DFT results

Compound; Symmetry; Case; Method; Remark; Result; experimental value
BaCaPb; Pnma; -; MS2; -; theoretical VBM–CBM gap 0.23 eV; -
orthorhombic HgZnCdMgSe4; Pmm2, no. 25; 1 + 1 superlattice; HSE06; -; effective mass of electrons 0.12 m0; -
TaTiCo2; P4/mmm; 1 + 1 superlattice; LDA; -; "D(E) averaged from about 0.4 eV below to about 0.4 eV above EF 1.434 states/eV per atom; maximum spin magnetic moment on a single atom 0.000 μB"; -
trigonal Ti2SeS; P-3m1, no. 164; 2 + 2 superlattice; PBEsol; -; D(E) averaged from about 0.4 eV below to about 0.4 eV above EF 0.593 states/eV per atom; -
CuAl; Pm-3m; -; HSE06; doubtful: it includes the strain energy of another functional's geometry; E_form -0.14 eV atom⁻¹; CuAl (C2/m): formation enthalpy -9.8 kcal/mol (298 K)
tetragonal BaMgCoGa2 intermetallic; P4/mmm, no. 123; -; WC; -; D(E) averaged from about 0.4 eV below to about 0.4 eV above EF 0.513 states/eV per atom; -
triclinic AlInCu2S2Te2; P1, no. 1; -; PET-MAD-S 1.6 (machine-learned potential); -; Debye temperature ΘD from the average sound velocity 255.6 K; -
tantalum diselenide; -; sheet, two layers, parallel, Se over Ta; r²SCAN+rVV10; -; work function φ 4.80 eV; -
MoWO6; P3; 1 + 1 superlattice; r²SCAN-L; -; harmonic average of the effective mass of holes over crystal directions 5.533 m0; -
Sn2Bi2Te3Se3; P-1; 2 + 2 superlattice; HSE06; doubtful: it includes the strain energy of another functional's geometry; E_form -0.26 eV atom⁻¹; -
orthorhombic Hf2Ti2In intermetallic; Pmmm, no. 47; 1 + 1 superlattice; v2-sregTM; -; D(E) averaged from about 0.4 eV below to about 0.4 eV above EF 1.180 states/eV per atom; -
orthorhombic BaAuSn intermetallic; Pnma, no. 62; -; PBEsol; -; volume per atom 27.5 Å³ per atom; -